| crystal | symmetry | system | functional | remark | result |
|---|---|---|---|---|---|
| Heusler HfPd2Sn(110) slab | Fm-3m, no. 225 | 6.9 Å film | optB88-vdW | - | density of states within about 0.2 eV of the Fermi energy 0.774 states/eV per atom |
| monoclinic scandium niobium oxide (ScNb2O6) | P21/c, no. 14 | (001) surface, 5.7 Å film | DFT (r2SCAN) | - | density of states within about 0.2 eV of the Fermi energy 0.294 states/eV per atom |
| orthorhombic Ti-Cr-Ga compound Ti6CrGa5(001) slab | Immm, no. 71 | 6.0 Å film | DFT (r2SCAN) | doubtful | density of states within about 0.2 eV of the Fermi energy 0.632 states/eV per atom; electron spin polarization in an energy window around EF 7.15 %; largest on-site spin moment 3.071 μ_B |
| rhombohedral Ca-Co-Ni-Ga compound CaCoNi2Ga4(11-20) slab | R-3m, no. 166 | 8.0 Å film | hybrid DFT (HSE06) | - | density of states within about 0.2 eV of the Fermi energy 0.381 states/eV per atom |
| tetragonal strontium copper silicide (SrCu2Si2) | I4/mmm, no. 139 | - | SOGGA | - | density of states within about 0.2 eV of the Fermi energy 0.321 states/eV per atom |
| Y2FeGa6 | Fm-3m | (111) surface, 9.9 Å film | DFT (r2SCAN) | - | density of states within about 0.2 eV of the Fermi energy 0.412 states/eV per atom; largest on-site spin moment 2.668 μ_B |
| rhombohedral magnesium silver germanide (Mg4Ag3Ge) | R-3m, no. 166 | (11-20) surface, 7.0 Å film | DFT (r2SCAN) | doubtful | density of states within about 0.2 eV of the Fermi energy 0.253 states/eV per atom |
| monoclinic cobalt rhodium arsenide (CoRhAs2) | P21/m, no. 11 | (010) surface, 5.3 Å film | r²SCAN-L | doubtful | density of states within about 0.2 eV of the Fermi energy 0.688 states/eV per atom |
| Pt5Cu | P4/mmm | - | vdW-DF3-opt2 | - | density of states within about 0.2 eV of the Fermi energy 1.561 states/eV per atom |
| monoclinic Hf2 S5 Te3 Zr2 | Pm, no. 6 | isolated sheet, 3 layers | DFT (LDA) | - | density of states within about 0.2 eV of the Fermi energy 0.125 states/eV per atom |
| yttrium palladium silicide (YPd2Si2) | - | (100)-oriented film, about 8 Å thick, with Ni for the outermost Pd | v2-sregTM | doubtful | density of states within about 0.2 eV of the Fermi energy 0.577 states/eV per atom |
| orthorhombic Mo-Al compound MoAl2(001) slab | Cmcm, no. 63 | 9.2 Å film | DFT (PBEsol) | - | density of states within about 0.2 eV of the Fermi energy 0.700 states/eV per atom |
| tetragonal Co-Pd compound Co5Pd | P4/mmm, no. 123 | - | DFT (PBEsol) | - | density of states within about 0.2 eV of the Fermi energy 1.129 states/eV per atom; electron spin polarization in an energy window around EF -72.82 %; Hill-averaged shear modulus GH 101.5 GPa; Hill-averaged Young's modulus 265.5 GPa; second-order elastic constant C11 397.8 GPa; second-order elastic constant C12 95.77 GPa |
| L12 AuCu3(311) slab | - | 6.7 Å film | hybrid DFT (HSE06) | - | density of states within about 0.2 eV of the Fermi energy 0.225 states/eV per atom |
| Ru2CoNi2Al5 | P4/mmm | (110) surface, 8.3 Å film | hybrid DFT (HSE06) | - | density of states within about 0.2 eV of the Fermi energy 0.269 states/eV per atom; electron spin polarization in an energy window around EF 0.99 %; largest on-site spin moment 1.591 μ_B |
| tetragonal Fe-Rh-Ga compound FeRh5Ga4(110) slab | P4/mmm, no. 123 | 8.4 Å film | r²SCAN+rVV10 | - | density of states within about 0.2 eV of the Fermi energy 0.438 states/eV per atom; electron spin polarization in an energy window around EF -5.27 %; largest on-site spin moment 3.503 μ_B |